Within DLPNO-CCSD(T)/CBS//B3LYP-D4 plus ωB97M-V/SMD solvation, the aqueous cleavage of the Si-N bond of Si(NH2)3-NH2 (a cluster model of silicon nitride) by HF2⁻ (2 further explicit waters, etchant at 1 mol/L, associative path) (remark: this method missed its lab check; ωB97M-V's Si-N barriers are far below those from measured etch rates) is found to have a Gibbs energy barrier at 25 °C (largest rise from the reactants or any minimum reached first) of 48.3 kJ/mol and a log10 of the Eyring rate per bond in s⁻¹ (25 °C, 1 mol/L of etchant) of 4.3. Si-O bond breaking by H3PO4(aq) in SiO2 modeled as a SiF3-OSi(OH)3 cluster (plus 4 explicit H2O, etchant conc. 1 M, proceeding associatively) was studied in ωB97M-V/SMD//B3LYP-D4 (remark: this method missed its lab check; the vibrations don't confirm a saddle), where its Gibbs energy barrier at 25 °C (largest rise from the reactants or any minimum reached first) equals 40.8 kJ/mol, its log10 of the Eyring rate per bond in s⁻¹ (25 °C, 1 mol/L of etchant) equals 5.6 and its log10 of the second-order Eyring rate constant per bond in L mol⁻¹ s⁻¹ (25 °C, dilute limit) equals 5.6.